La3MgZn8 in R3m
functional: r2SCAN
L*: 87
redness (a*): 1
yellowness (b*): 1
C*: 1